When the reaction O-H* + Ta(NMe2)5 → O-Ta(NMe2)4* + HNMe2 (first ligand exchange) on α-cristobalite SiO2(101) with 4.9 single silanols per nm² (1.63 nm² cell) is calculated with RPBE//r2SCAN+rVV10 (remark: r2SCAN+rVV10 missed its lab check on barriers; a lower path may exist; the saddle may be that of another motion), the activation barrier (from an intermediate) is 0.60 eV, the transition-state energy (relative to the separated reactants) is 0.62 eV, the reverse barrier (from the adsorbed products) is 0.09 eV and the overall barrier (largest rise from any state to a later one, desorption included) is 0.98 eV.